First-principles data

At the PBE+D3(BJ)+SOC level, hexagonal Al2SeS (space group P-6m2) (+2.4% equibiaxial strain in (0001)) shows a calculated minimum vertical band gap of 1.839 eV.